Q: What does r2SCAN give for Mg substituting for Al at the Σ3 (111)[1-10] symmetric tilt grain boundary in RuAl with the CsCl structure (one solute atom per 0.62 nm²) (remark: not checked against measurements)?
A: The E<sub>seg</sub> at the most stable segregation site, relative to a substitutional site in bulk RuAl (negative if bound) is -1.07 eV.